{"formula": "YPd2Al", "sg": "P63/mmc", "case": "+3.38% shear strain between [11-20] and [1-100]", "xc": "HSE03", "electronic density of states near the Fermi level (within about 0.2 eV) [states/eV per atom]": 0.484, "energy relative to the unstrained structure [meV atom⁻¹]": 1.340, "shear component of the stress tensor [GPa]": 0.901}
{"formula": "iridium tungsten oxide Ir3WO8", "sg": "No. 71", "xc": "optB86b-vdW", "theoretical bandgap energy [eV]": 0.00}
{"formula": "ordered Hf0.5Ti0.5Nb4", "sg": "No. 65", "xc": "PET-MAD-S 1.6 (machine-learned potential)", "E_f [eV per atom]": 0.03}
{"formula": "intermetallic NiPdGaAl", "sg": "No. 216", "xc": "r²SCAN+rVV10", "V/N [Å³ per atom]": 13.0}
{"formula": "lithium aluminum disulfide", "sg": "No. 115", "xc": "DFT (PBEsol)", "V/N [Å³ per atom]": 19.3}
{"formula": "Al1 Cu4 Sc1 Ti1 Zn1", "sg": "No. 123", "xc": "PET-OMAD-S (machine-learned potential)", "remark": "without LO-TO splitting", "top zone-centre optical mode [cm-1]": 312}
{"formula": "lanthanum gold fluoride LaAu5F8", "sg": "No. 119", "xc": "PET-MAD-S 1.6 (machine-learned potential)", "E_f [eV per atom]": -1.68}
{"formula": "intermetallic ZrAuAl2", "sg": "No. 123", "xc": "DFT (LDA)", "softest optical mode frequency at q = 0 (negative if unstable) [cm-1]": 89.37}